First-principles data

BaZnSi2O6 [Pmmm, no. 47] | DFT-r2SCAN | crystallographic density D_x 6.01 g/cc | atomisation energy per atom 5.32 eV/atom
WMo2Se6 [P-6m2, no. 187] | r2SCAN+D4 | crystallographic density D_x 6.91 g/cc | energy above the lowest-energy combination of other phases 23 meV/atom
MgSbAsO6 [P312, no. 149] | DFT-PBE | crystallographic density D_x 5.17 g/cc | energy above the lowest-energy combination of other phases 45 meV/atom | atomisation energy per atom 4.47 eV/atom
Ca2LuAsO6 [R-3, no. 148] | DFT-r2SCAN | crystallographic density D_x 5.95 g/cc | energy above the lowest-energy combination of other phases 72 meV/atom | atomisation energy per atom 5.68 eV/atom
KLi5Se3 [Imm2, no. 44] | r2SCAN+rVV10 | crystallographic density D_x 2.80 g/cc | energy above the lowest-energy combination of other phases 163 meV/atom | atomisation energy per atom 3.16 eV/atom
rhombohedral germanium monoselenide [R3m, no. 160] | r2SCAN+rVV10 | crystallographic density D_x 5.49 g/cc | energy above the lowest-energy combination of other phases 53 meV/atom | atomisation energy per atom 3.57 eV/atom [experiment: GeSe (Pnma): density = 5.6 g/cm³, cohesive energy = 642 kJ/mol (heats of formation)]
K3GeClF6 [P63mc, no. 186] | DFT-r2SCAN | crystallographic density D_x 2.94 g/cc | energy above the lowest-energy combination of other phases 40 meV/atom | atomisation energy per atom 4.00 eV/atom
LaBiO2Cl2 [P4/nmm] | DFT-r2SCAN | crystallographic density D_x 6.47 g/cc | energy above the lowest-energy combination of other phases 19 meV/atom | atomisation energy per atom 4.86 eV/atom
Sr5Ca4C9S3 [P21, no. 4] | DFT-r2SCAN | crystallographic density D_x 3.28 g/cc | energy above the lowest-energy combination of other phases 65 meV/atom
rock-salt sodium fluoride | DFT-r2SCAN | crystallographic density D_x 2.88 g/cc | atomisation energy per atom 3.93 eV/atom [experiment: density = 2.79 g/cm³ (villiaumite, cubic), cohesive energy = 760 kJ/mol (atomization energy of the solid, per formula unit)]
Bi2ClF5 [Cm, no. 8] | optB86b-vdW | crystallographic density D_x 6.81 g/cc
scheelite-type CaMoO4 [I41/a] | DFT-r2SCAN | crystallographic density D_x 4.27 g/cc | energy above the lowest-energy combination of other phases -186 meV/atom | atomisation energy per atom 5.93 eV/atom [experiment: density = 4.255 g/cm³ (single crystal, 298 K)]